DFT-r2SCAN run on CrCoGa2 (space group Fm-3m), (111) facet finished: surface energy γ = 1.40 J m⁻²
DFT-HSE06 run on silver bismuth tungstate (space group C2/m) finished: theoretical band gap = 3.97 eV
r2SCAN+rVV10 run on Cu2Ga2Te3Se (space group C2) finished: ρ = 5.93 g/cm³, energy relative to competing phases = 12 meV per atom, cohesive energy Ec = 3.44 eV per atom
DFT-r2SCAN run on TiTaNb (space group Fmm2), (113) facet finished: surface energy γ = 2.19 J m⁻²
r2SCAN+rVV10 run on La2Ni7Al3 (space group P2/m), (101) surface, no spin finished: surface energy γ = 1.72 J m⁻²
DFT-r2SCAN run on MnP-type platinum silicide finished: shear modulus = 76 GPa, elastic modulus = 202 GPa
r2SCAN+U run on Ni15FeSi8O32 (space group C2/m) finished: volume per atom = 9.4 Å³/atom
DFT-r2SCAN run on Dy3Mn2Co7 (space group R-3m) finished: ΔHf = -0.15 eV per atom